DFT results

According to r2SCAN+rVV10, charge-compensated Cr-doped tetragonal HfO$_2$ (P42/nmc) with Cr on 18.8% of cation sites and vacancies on 4.69% of O sites (zero stress, one Hf$_{26}$Cr$_6$O$_{61}$ special quasirandom structure (SQS)) (remark: not checked against measurements; the tetragonal cell is distorted, and is tetragonal only on average) has a short lattice constant of the pseudocubic cell of 5.017 Å, a middle pseudocubic lattice parameter of 5.023 Å and a longest cell edge in the pseudocubic setting of 5.086 Å.
At the DFT (LDA) level, monoclinic (P21/c) HfO2 with Sn on 6.25% of the cation sites (clamped to the polar phase's (001) plane at -2% biaxial strain, in its own lowest orientation, one quasi-random Hf30Sn2O64 cell) (remark: not checked against measurements) shows a short lattice constant of the pseudocubic cell of 4.878 Å, a middle pseudocubic lattice parameter of 5.082 Å and a longest cell edge in the pseudocubic setting of 5.296 Å.
At the DFT-HSE06 level, monoclinic (P21/c) ZrO2 with Sc on 3.12% of the cation sites and F on 1.56% of the anion sites (stress-free, one quasi-random Zr31ScO63F cell) (remark: not checked against measurements) shows a short lattice constant of the pseudocubic cell of 5.152 Å, a middle pseudocubic lattice parameter of 5.193 Å and a longest cell edge in the pseudocubic setting of 5.324 Å.
At the DFT (LDA) level, charge-compensated B-doped tetragonal HfO$_2$ (P42/nmc) with B on 12.5% of cation sites and vacancies on 3.12% of O sites (zero stress, one Hf$_{28}$B$_4$O$_{62}$ special quasirandom structure (SQS)) (remark: not checked against measurements; the tetragonal cell is distorted, and is tetragonal only on average) shows a short lattice constant of the pseudocubic cell of 4.901 Å, a middle pseudocubic lattice parameter of 4.944 Å and a longest cell edge in the pseudocubic setting of 5.164 Å.
At the DFT (LDA) level, charge-compensated La-doped tetragonal Hf$_{0.5}$Zr$_{0.5}$O$_2$ (P42/nmc) with La on 6.25% of cation sites and vacancies on 1.56% of O sites (epitaxially strained to the (001) plane of the polar phase at -3% biaxial strain, in its own lowest-energy orientation, single Hf$_{15}$Zr$_{15}$La$_2$O$_{63}$ SQS) (remark: not checked against measurements; the tetragonal cell is distorted, and is tetragonal only on average) shows a short lattice constant of the pseudocubic cell of 4.872 Å, a middle pseudocubic lattice parameter of 5.068 Å and a longest cell edge in the pseudocubic setting of 5.205 Å.
At the DFT (LDA) level, tetragonal (P42/nmc) HfO$_2$ doped with 6.25 at.% Ti (cation basis) (epitaxially strained to the (111) plane of the polar phase at 0% biaxial strain, in its own lowest-energy orientation, single Hf$_{30}$Ti$_2$O$_{64}$ SQS) (remark: not checked against measurements) shows a short lattice constant of the pseudocubic cell of 5.001 Å, a middle pseudocubic lattice parameter of 5.015 Å and a longest cell edge in the pseudocubic setting of 5.127 Å.
At the r2SCAN+rVV10 level, monoclinic ZrO$_2$, space group P21/c (in-plane lattice fixed to the polar phase's (001) plane at -2% biaxial strain, most stable orientation of this phase) (remark: not checked against measurements) shows a short lattice constant of the pseudocubic cell of 4.960 Å, a middle pseudocubic lattice parameter of 5.165 Å and a longest cell edge in the pseudocubic setting of 5.359 Å.
According to DFT-r2SCAN, monoclinic (P21/c) Hf0.5Zr0.5O2 with Si on 6.25% of the cation sites (clamped to the polar phase's (001) plane at -2% biaxial strain, in its own lowest orientation, one quasi-random Hf15Zr15Si2O64 cell) (remark: not checked against measurements; the monoclinic phase is strongly distorted) has a short lattice constant of the pseudocubic cell of 4.934 Å, a middle pseudocubic lattice parameter of 5.213 Å and a longest cell edge in the pseudocubic setting of 5.426 Å.
According to DFT (LDA), charge-compensated Ca-doped tetragonal HfO$_2$ (P42/nmc) with Ca on 3.12% of cation sites and vacancies on 1.56% of O sites (epitaxially strained to the (111) plane of the polar phase at -2% biaxial strain, in its own lowest-energy orientation, single Hf$_{31}$CaO$_{63}$ SQS) (remark: not checked against measurements; the tetragonal cell is distorted, and is tetragonal only on average) has a short lattice constant of the pseudocubic cell of 5.050 Å, a middle pseudocubic lattice parameter of 5.052 Å and a longest cell edge in the pseudocubic setting of 5.169 Å.
At the DFT (LDA) level, monoclinic (P21/c) ZrO2 with In on 6.25% of the cation sites and compensating vacancies on 1.56% of the O sites (clamped to the polar phase's (001) plane at 0% biaxial strain, in its own lowest orientation, one quasi-random Zr30In2O63 cell) (remark: not checked against measurements) shows a short lattice constant of the pseudocubic cell of 5.025 Å, a middle pseudocubic lattice parameter of 5.212 Å and a longest cell edge in the pseudocubic setting of 5.250 Å.
At the r2SCAN+rVV10 level, ZrO$_2$:Mg (Pca2₁, 3.12% cation-site substitution, 1.56% of O sites vacant for charge balance) (epitaxially strained to the (001) plane of the polar phase at +1% biaxial strain, in its own lowest-energy orientation, single Zr$_{31}$MgO$_{63}$ SQS) (remark: not checked against measurements) shows a short lattice constant of the pseudocubic cell of 5.035 Å, a middle pseudocubic lattice parameter of 5.109 Å and a longest cell edge in the pseudocubic setting of 5.314 Å.
At the DFT-r2SCAN level, nonpolar orthorhombic Pbcn Hf$_{0.5}$Zr$_{0.5}$O$_2$ co-doped with 6.25% V on the cation sublattice and 3.12% N on the anion sublattice (zero stress, one Hf$_{15}$Zr$_{15}$V$_2$O$_{62}$N$_2$ special quasirandom structure (SQS)) (remark: not checked against measurements) shows a short lattice constant of the pseudocubic cell of 4.923 Å, a middle pseudocubic lattice parameter of 5.194 Å and a longest cell edge in the pseudocubic setting of 5.719 Å.
According to DFT-HSE06, P21/c-phase ZrO$_2$ doped with germanium (3.12% of cations) and containing uncompensated oxygen vacancies (3.12% of oxygen sites) (zero stress, one Zr$_{31}$GeO$_{62}$ special quasirandom structure (SQS)) (remark: not checked against measurements) has a short lattice constant of the pseudocubic cell of 5.144 Å, a middle pseudocubic lattice parameter of 5.196 Å and a longest cell edge in the pseudocubic setting of 5.328 Å.
At the DFT-r2SCAN level, Sr-doped Pbcn HfO$_2$ (3.12 cat.% Sr) with compensating O vacancies on 1.56% of O sites (zero stress, one Hf$_{31}$SrO$_{63}$ special quasirandom structure (SQS)) (remark: not checked against measurements) shows a short lattice constant of the pseudocubic cell of 4.925 Å, a middle pseudocubic lattice parameter of 5.234 Å and a longest cell edge in the pseudocubic setting of 5.725 Å.
At the DFT-PBEsol level, t-Hf$_{0.5}$Zr$_{0.5}$O$_2$ (P42/nmc) (epitaxially strained to the (111) plane of the polar phase at -3% biaxial strain, in its own lowest-energy orientation, single Hf$_{16}$Zr$_{16}$O$_{64}$ SQS) (remark: not checked against measurements; the tetragonal cell is distorted, and is tetragonal only on average) shows a short lattice constant of the pseudocubic cell of 5.127 Å, a middle pseudocubic lattice parameter of 5.145 Å and a longest cell edge in the pseudocubic setting of 5.376 Å.
At the r2SCAN+rVV10 level, ZrO$_2$ with the monoclinic P21/c structure, Zn acceptors on 9.38% of the cation sublattice, O-site vacancies (4.69%) providing charge compensation (zero stress, one Zr$_{29}$Zn$_3$O$_{61}$ special quasirandom structure (SQS)) (remark: not checked against measurements) shows a short lattice constant of the pseudocubic cell of 5.149 Å, a middle pseudocubic lattice parameter of 5.159 Å and a longest cell edge in the pseudocubic setting of 5.307 Å.
At the DFT-PBEsol level, ZrO$_2$ with the monoclinic P21/c structure, La acceptors on 6.25% of the cation sublattice, O-site vacancies (1.56%) providing charge compensation (epitaxially strained to the (001) plane of the polar phase at -1% biaxial strain, in its own lowest-energy orientation, single Zr$_{30}$La$_2$O$_{63}$ SQS) (remark: not checked against measurements) shows a short lattice constant of the pseudocubic cell of 5.025 Å, a middle pseudocubic lattice parameter of 5.231 Å and a longest cell edge in the pseudocubic setting of 5.340 Å.
According to DFT-PBEsol, polar orthorhombic (Pca21) ZrO2 with Ca on 3.12% of the cation sites and compensating vacancies on 1.56% of the O sites (clamped to the polar phase's (001) plane at 0% biaxial strain, in its own lowest orientation, one quasi-random Zr31CaO63 cell) (remark: not checked against measurements) has a short lattice constant of the pseudocubic cell of 5.055 Å, a middle pseudocubic lattice parameter of 5.090 Å and a longest cell edge in the pseudocubic setting of 5.259 Å.
At the r2SCAN+rVV10 level, Hf$_{0.5}$Zr$_{0.5}$O$_2$ with the monoclinic P21/c structure, Fe acceptors on 12.5% of the cation sublattice, O-site vacancies (3.12%) providing charge compensation (zero stress, one Hf$_{14}$Zr$_{14}$Fe$_4$O$_{62}$ special quasirandom structure (SQS)) (remark: not checked against measurements) shows a short lattice constant of the pseudocubic cell of 5.104 Å, a middle pseudocubic lattice parameter of 5.161 Å and a longest cell edge in the pseudocubic setting of 5.289 Å.
According to DFT-HSE06, HfO$_2$ with the monoclinic P21/c structure, Sr acceptors on 9.38% of the cation sublattice, O-site vacancies (4.69%) providing charge compensation (zero stress, one Hf$_{29}$Sr$_3$O$_{61}$ special quasirandom structure (SQS)) (remark: not checked against measurements) has a short lattice constant of the pseudocubic cell of 5.181 Å, a middle pseudocubic lattice parameter of 5.192 Å and a longest cell edge in the pseudocubic setting of 5.343 Å.
At the DFT (LDA) level, aluminum–germanium co-doped tetragonal ZrO$_2$ (P42/nmc), on 12.5% and 6.25% of cation sites respectively, with 3.12% of O sites vacant as compensation (zero stress, one Zr$_{26}$Al$_4$Ge$_2$O$_{62}$ special quasirandom structure (SQS)) (remark: not checked against measurements; the tetragonal cell is distorted, and is tetragonal only on average) shows a short lattice constant of the pseudocubic cell of 4.989 Å, a middle pseudocubic lattice parameter of 5.000 Å and a longest cell edge in the pseudocubic setting of 5.110 Å.
At the r2SCAN+rVV10 level, ZrO$_2$:Al (Pca2₁, 6.25% cation-site substitution, 1.56% of O sites vacant for charge balance) (epitaxially strained to the (111) plane of the polar phase at -1% biaxial strain, in its own lowest-energy orientation, single Zr$_{30}$Al$_2$O$_{63}$ SQS) (remark: not checked against measurements; the best-oriented polar phase is strongly distorted) shows a short lattice constant of the pseudocubic cell of 5.036 Å, a middle pseudocubic lattice parameter of 5.049 Å and a longest cell edge in the pseudocubic setting of 5.244 Å.
According to DFT-PBEsol, nonpolar orthorhombic Pbcn HfO$_2$ co-doped with 3.12 cat.% Y and 3.12 cat.% Sc and charge-compensated by vacancies on 1.56% of the oxygen sites (zero stress, one Hf$_{30}$YScO$_{63}$ special quasirandom structure (SQS)) (remark: not checked against measurements) has a short lattice constant of the pseudocubic cell of 4.946 Å, a middle pseudocubic lattice parameter of 5.196 Å and a longest cell edge in the pseudocubic setting of 5.661 Å.
According to DFT-PBEsol, HfO$_2$ with the monoclinic P21/c structure, Sr acceptors on 6.25% of the cation sublattice, O-site vacancies (3.12%) providing charge compensation (epitaxially strained to the (001) plane of the polar phase at 0% biaxial strain, in its own lowest-energy orientation, single Hf$_{30}$Sr$_2$O$_{62}$ SQS) (remark: not checked against measurements) has a short lattice constant of the pseudocubic cell of 5.023 Å, a middle pseudocubic lattice parameter of 5.254 Å and a longest cell edge in the pseudocubic setting of 5.301 Å.
According to r2SCAN+rVV10, tetragonal (P42/nmc) HfO2 with Nd on 12.5% of the cation sites and compensating vacancies on 3.12% of the O sites (stress-free, one quasi-random Hf28Nd4O62 cell) (remark: not checked against measurements; the tetragonal cell is distorted, and is tetragonal only on average) has a short lattice constant of the pseudocubic cell of 5.112 Å, a middle pseudocubic lattice parameter of 5.120 Å and a longest cell edge in the pseudocubic setting of 5.171 Å.
According to DFT-r2SCAN, tetragonal (P42/nmc) Hf$_{0.5}$Zr$_{0.5}$O$_2$ doped with 6.25 at.% Ce (cation basis) (epitaxially strained to the (001) plane of the polar phase at -1% biaxial strain, in its own lowest-energy orientation, single Hf$_{15}$Zr$_{15}$Ce$_2$O$_{64}$ SQS) (remark: not checked against measurements) has a short lattice constant of the pseudocubic cell of 5.028 Å, a middle pseudocubic lattice parameter of 5.121 Å and a longest cell edge in the pseudocubic setting of 5.233 Å.
According to DFT (LDA), orthorhombic antipolar HfO$_2$ (space group No. 61, Pbca) containing titanium on 37.5% of its cation sites (zero stress, one Hf$_{20}$Ti$_{12}$O$_{64}$ special quasirandom structure (SQS)) (remark: not checked against measurements) has a short lattice constant of the pseudocubic cell of 4.831 Å, a middle pseudocubic lattice parameter of 4.905 Å and a longest cell edge in the pseudocubic setting of 5.078 Å.
According to DFT-PBEsol, charge-compensated Mg-doped tetragonal Hf$_{0.5}$Zr$_{0.5}$O$_2$ (P42/nmc) with Mg on 3.12% of cation sites and vacancies on 1.56% of O sites (epitaxially strained to the (111) plane of the polar phase at -3% biaxial strain, in its own lowest-energy orientation, single Zr$_{16}$Hf$_{15}$MgO$_{63}$ SQS) (remark: not checked against measurements; the tetragonal cell is distorted, and is tetragonal only on average) has a short lattice constant of the pseudocubic cell of 5.112 Å, a middle pseudocubic lattice parameter of 5.116 Å and a longest cell edge in the pseudocubic setting of 5.246 Å.
According to DFT (LDA), Sn-doped monoclinic Hf$_{0.5}$Zr$_{0.5}$O$_2$ (P21/c) with 18.8% of cation sites substituted (zero stress, one Hf$_{13}$Zr$_{13}$Sn$_6$O$_{64}$ special quasirandom structure (SQS)) (remark: not checked against measurements) has a short lattice constant of the pseudocubic cell of 5.072 Å, a middle pseudocubic lattice parameter of 5.139 Å and a longest cell edge in the pseudocubic setting of 5.254 Å.
At the r2SCAN+rVV10 level, tetragonal (P42/nmc) ZrO$_2$ doped with 37.5 at.% Ti (cation basis) (zero stress, one Zr$_{20}$Ti$_{12}$O$_{64}$ special quasirandom structure (SQS)) (remark: not checked against measurements; the tetragonal cell is distorted, and is tetragonal only on average) shows a short lattice constant of the pseudocubic cell of 4.962 Å, a middle pseudocubic lattice parameter of 5.002 Å and a longest cell edge in the pseudocubic setting of 5.260 Å.
At the DFT (LDA) level, HfO$_2$ with the monoclinic P21/c structure, Be acceptors on 3.12% of the cation sublattice, O-site vacancies (1.56%) providing charge compensation (epitaxially strained to the (111) plane of the polar phase at 0% biaxial strain, in its own lowest-energy orientation, single Hf$_{31}$BeO$_{63}$ SQS) (remark: not checked against measurements; the monoclinic phase is strongly distorted) shows a short lattice constant of the pseudocubic cell of 5.012 Å, a middle pseudocubic lattice parameter of 5.107 Å and a longest cell edge in the pseudocubic setting of 5.318 Å.
According to DFT-r2SCAN, antipolar orthorhombic (Pbca) HfO2 with Al on 6.25% of the cation sites and compensating vacancies on 1.56% of the O sites, with the dopants filling adjacent cation planes in turn, normal to the polar phase's b axis (stress-free, Hf30Al2O63 cell) (remark: not checked against measurements) has a short lattice constant of the pseudocubic cell of 4.999 Å, a middle pseudocubic lattice parameter of 5.035 Å and a longest cell edge in the pseudocubic setting of 5.202 Å.